Computed values

At the DFT-PBE level, wurtzite GeSi (under biaxial strain of -0.8% in the (0001) plane) shows a hole effective mass (harmonic mean over directions) of 0.178 m₀.